Mn3Al9Si in P63/mmc, Cr substituting for Mn, 1 in 6 by r²SCAN+rVV10 (remark: doubtful: the moment doesn't fit the electron count, so bands are partly filled on this k-mesh) → net spin magnetisation per cell 9.589 μB, max. atomic spin moment ms 2.013 μB
triclinic La8Ru3Pt2 in P-1, triclinic, neutral antisite Pt on the La sublattice (PtLa) (next to 2 Pt and 2 Ru), 26-atom supercell, referenced to the pure elements by vdW-DF2 (remark: doubtful: it includes the strain energy of another functional's geometry) → formation energy E_f 0.34 eV
monoclinic La6NSe3S2 in C2/m, monoclinic, (010) surface plane, d_slab = 6.1 Å by BEEF-vdW → computed energy band gap 0.00 eV
tetragonal BaMn2PAs in I4mm, tetragonal by PBEsol → a-axis lattice constant 3.789 Å, c 12.91 Å, density ρ 6.325 g/cm^3, average nearest-neighbor distance ⟨dNN⟩ 2.475 Å, minimum interatomic distance 2.247 Å
ScAgGe in P-6m2, (11-20) surface, 8.6 Å film by HSE06 → workfunction 4.05 eV
monoclinic lithium cuprate in C2/m, monoclinic, S at the O position (SO), substituted fraction x = 1/12 by PBEsol (remark: doubtful: the moment doesn't fit the electron count, so bands are partly filled on this k-mesh) → average DOS within approximately ±0.4 eV of the Fermi level 0.221 states/eV per atom, spin polarisation of the electronic states near the Fermi level -11.62 %, net spin magnetisation per cell 4.966 μB, max. atomic spin moment ms 0.550 μB
rhombohedral Cd5S2Se3 in R3m, rhombohedral, (11-20) surface plane, d_slab = 6.3 Å by HSE06 → average nearest-neighbor distance ⟨dNN⟩ 2.547 Å, film thickness (nucleus to nucleus) 4.690 Å, minimum interatomic distance 2.464 Å
orthorhombic Ru2CuAl3 in Pmma, orthorhombic, (100) surface plane, d_slab = 10.4 Å by HSE12s → average DOS within approximately ±0.2 eV of the Fermi level 0.356 states/eV per atom
rhombohedral In3Se4 in R-3m, rhombohedral, Cu at the In position (CuIn) (6-fold site), substituted fraction x = 1/12 by r2SCAN (remark: doubtful: it includes the strain energy of another functional's geometry) → energy of substitution 0.54 eV
tetragonal Nb3Rh in P4/mmm, tetragonal, neutral Nb vacancy defect (VNb) (next to 8 Nb), supercell of 32 atoms, under niobium-rich conditions by r2SCAN → formation energy E_f 2.29 eV
orthorhombic CaPtAs in Pmc2_1, orthorhombic, (110) surface plane, d_slab = 7.8 Å by EV93 → electron affinity (EA) 2.89 eV
SiO2 in I-42d, Pt substituting for Si, 1 in 16 by SCAN0 → computed electronic gap between occupied and empty levels 3.470 eV, net spin magnetisation per cell 2 μB, max. atomic spin moment ms 1.077 μB
WPt5 in Cmmm, neutral Pt vacancy (site 1 of 3), 36-atom cell, Pt-rich by HSE06 (remark: doubtful: it includes the strain energy of another functional's geometry) → formation energy E_f 1.01 eV
rhombohedral AuCu2Sn3 in R-3, rhombohedral, (11-20) surface plane, d_slab = 3.6 Å by optB88-vdW → workfunction 4.37 eV
tetragonal Mg6VFeO8 in P4/mmm, tetragonal, neutral O vacancy defect (Va_O) (next to 2 Fe and 4 Mg), supercell of 32 atoms by r2SCAN → average DOS within approximately ±0.4 eV of the Fermi level 0.194 states/eV per atom, spin polarisation of the electronic states near the Fermi level 34.17 %, net spin magnetisation per cell 12.63 μB, max. atomic spin moment ms 3.281 μB
tetragonal Ca2Pt4AuSn3 in P-4m2, tetragonal, neutral Pt vacancy defect (VPt) (site 1 of 3), supercell of 30 atoms by WC → average DOS within approximately ±0.4 eV of the Fermi level 0.464 states/eV per atom